RPBE//rev-vdW-DF2 gives CN adlayer on the Ir(100) surface (surface cell area 1.19 nm²) a ΔEf per adsorbate at θ = 0.8 nm⁻² (ref. CH4(g), NH3(g), H2(g)) of 2.25 eV, a ΔEf per adsorbate at θ = 3.4 nm⁻² (ref. CH4(g), NH3(g), H2(g)) of 2.29 eV, a ΔEf per adsorbate at θ = 5.0 nm⁻² (ref. CH4(g), NH3(g), H2(g)) of 2.42 eV, a ΔEf per adsorbate at θ = 6.7 nm⁻² (ref. CH4(g), NH3(g), H2(g)) of 2.60 eV, a ΔEf per adsorbate at θ = 7.6 nm⁻² (ref. CH4(g), NH3(g), H2(g)) of 2.74 eV and a ΔEf per adsorbate at θ = 8.4 nm⁻² (ref. CH4(g), NH3(g), H2(g)) of 2.85 eV.

rev-vdW-DF2 predicts that N/Ti5Si3(0001) adlayer system with atomic N on the mixed Si/Ti termination (surface cell area 1.44 nm²) (remark: not checked against measurements; the surface itself rearranges) has an average formation energy per adsorbate with respect to N2 gas, 8.3 adsorbates/nm² of -2.13 eV and an average formation energy per adsorbate with respect to N2 gas, 18.8 adsorbates/nm² of -1.48 eV.

r²SCAN+rVV10//rev-vdW-DF2 gives the CH3C adlayer on the Al-terminated NiAl(100) surface (surface cell area 1.0 nm²) (remark: not checked against measurements) a ΔEf per adsorbate at 1.0 nm^-2 vs. CH4(g) and H2(g), mean of 1.60 eV, a ΔEf per adsorbate at 2.0 nm^-2 vs. CH4(g) and H2(g), mean of 1.63 eV, a ΔEf per adsorbate at 3.0 nm^-2 vs. CH4(g) and H2(g), mean of 1.78 eV, a ΔEf per adsorbate at 4.0 nm^-2 vs. CH4(g) and H2(g), mean of 2.01 eV, a ΔEf per adsorbate at 5.0 nm^-2 vs. CH4(g) and H2(g), mean of 2.13 eV and a ΔEf per adsorbate at 6.0 nm^-2 vs. CH4(g) and H2(g), mean of 2.19 eV.

RPBE//rev-vdW-DF2 predicts that the NH2 adlayer on the Al-terminated Ni2Al3(10-11) surface (surface cell area 1.21 nm²) (remark: not checked against measurements) has a ΔEf per adsorbate at 0.8 nm^-2 vs. NH3(g) and H2(g), mean of -1.30 eV, a ΔEf per adsorbate at 4.1 nm^-2 vs. NH3(g) and H2(g), mean of -0.96 eV, a ΔEf per adsorbate at 5.8 nm^-2 vs. NH3(g) and H2(g), mean of -0.77 eV, a ΔEf per adsorbate at 8.3 nm^-2 vs. NH3(g) and H2(g), mean of -0.63 eV and a ΔEf per adsorbate at 9.9 nm^-2 vs. NH3(g) and H2(g), mean of -0.52 eV.